Calculated properties

At the LAK on r²SCAN geometries level, a Ga atom (bonded to 4 O; 3.44 Å from the defect) at an O vacancy holding two H (charge 0; as two H on metals; the missing O was bonded to 2 In and 2 Zn; nearest metals In at 2.0 Å, Zn at 2.2 Å, In at 2.3 Å, Zn at 2.5 Å and Zn at 3.5 Å) in low-density amorphous structure of InGaZnO4 at 5.53 grams per cubic centimetre (remark: such values missed their lab check; a learned potential made the glass; the sign means little, as η is near 1) shows a ⁷¹Ga C_Q of 17.6 MHz.